Computed values

## amorphous SiO2 with 4.1 OH per nm², band of the Si-O stretch of OH bonded to Hf and Si (one mode per cell) at the reacting site after the step O-H* + (O)2Hf(NEtMe)2* → (O)3Hf(NEtMe)* + HNEtMe (earlier: Hf(NEtMe)4 binds at O-H and loses NEtMe as HNEtMe, then the grafted group loses NEtMe as HNEtMe to another O-H), 1.5 nm² cell
rev-vdW-DF2 results
remark: not checked against measurements; one small patch, and a learned potential made the glass; the product may have lower forms
infrared intensity (per cell, field normal to the surface): 11 km/mol